DFT results

| formula | space group | system | method | remark | result | measured |
|---|---|---|---|---|---|---|
| NbHfS₄ | P2/m | - | PBE+D3(BJ) | - | E_f -1.39 eV/atom | - |
| GaAgAuCo | P4mm | (110)-oriented surface, thickness t = 4.1 Å | vdW-DF-C09 | - | average DOS within approximately ±0.2 eV of the Fermi level 0.964 states/eV per atom | - |
| Ni5Ag2 | C2/m | - | PET-OMat-S (machine-learned potential) | - | B_0 153 GPa | - |
| In2O3 | C2/m | (110) surface, 9.5 Å film | DFT (PBEsol) | - | E_surf 1.28 J/m2 | - |
| Al₄Ag | C2/m | (100)-oriented surface, thickness t = 12.3 Å | DFT (PBEsol) | - | average nearest-neighbor distance 2.812 Å; film thickness t from the outermost nuclear positions 11.63 Å; minimum atomic pair distance r_min 2.799 Å | - |
| MoSi₃C₄ | Cm | point defect P_Si (site 5 of 6), 1 in every 12 substituted | DFT (PBEsol) | doubtful: it includes the strain energy of another functional's geometry | substitutional energy 0.95 eV | - |
| rutile SnO₂ | P4₂/mnm | - | HSEsol | - | calculated energy band gap 2.73 eV | band gap = 3.5 eV (rutile) |
| Mg2YB6 | P2/m | Hf substituting for Y, 1 in 4 | DFT (PBEsol) | - | substitutional energy -1.21 eV | - |
| ordered Al₀.₅In₁.₅NP | R3m | - | DFT (LDA) | - | cell volume per atom 18.2 Å3/atom | - |
| ordered Sn₀.₅Ge₀.₅Se | P2₁/m | - | DFT (LDA) | - | E_f -0.28 eV/atom | - |
| AlB2-type HfB₂ | P6/mmm | with +1.6% equibiaxial strain applied parallel to (0001) | LAK | - | average DOS within approximately ±0.4 eV of the Fermi level 0.085 states/eV per atom | - |
| Sn2GeSe6 | C2/m | - | PBE+D3 | doubtful: it includes the strain energy of another functional's geometry | E_f -0.27 eV/atom | - |
| bcc Sb | - | - | DFT (r2SCAN) | - | average DOS within approximately ±0.4 eV of the Fermi level 0.630 states/eV per atom | - |
| Cs₂GeCS | P6̄m2 | (112̄0)-oriented surface, thickness t = 5.4 Å | MACE-MPA-0 (machine-learned potential) | doubtful: the cells may differ in a second way, such as a distortion that only some of them made, so their differences needn't come from the stated change | E_surf -0.52 J/m2 | - |
| Ge3SiO8 | P2/m | - | MACE-MPA-0 (machine-learned potential) | - | cell volume per atom 9.3 Å3/atom | - |
| ordered TiTa₀.₅Nb₀.₅O₄ | Pm | - | DFT (PBE) | doubtful | average DOS within approximately ±0.4 eV of the Fermi level 0.460 states/eV per atom | - |
| PtCs₂C₂ | P3̄m1 | point defect Au_Pt, 1 in every 6 substituted | LAK | - | largest local magnetic moment (spin contribution) 0.036 Bohr magnetons | - |
| ScAlN2 | P3m1 | (11-20) surface, 5.0 Å film | DFT (r2SCAN) | - | average nearest-neighbor distance 1.889 Å; film thickness t from the outermost nuclear positions 3.488 Å; minimum atomic pair distance r_min 1.807 Å | - |
| ordered In₁.₅Al₀.₅O₃ | Cm | - | DFT (PBE) | - | E_f -1.80 eV/atom | - |
| ordered KBr₀.₇₅Cl₀.₂₅ | Im3̄m | - | DFT (r2SCAN) | - | E_f -2.06 eV/atom | - |
| HfZrO4 | Cmmm | (100) surface, 10.4 Å film | DFT (PBE) | - | E_surf 1.08 J/m2 | - |
| CeSrO₃ | P3m1 | - | DFT (PBEsol) | - | cell volume per atom 15.0 Å3/atom | - |
| WSTe | R3m | sheet, 1 layer | optB86b-vdW | - | calculated energy band gap 1.32 eV | - |
| BaNa2S2 | P-3m1 | (11-20) surface, 11.4 Å film | DFT (r2SCAN) | - | average nearest-neighbor distance 2.827 Å; film thickness t from the outermost nuclear positions 9.007 Å; minimum atomic pair distance r_min 2.706 Å | - |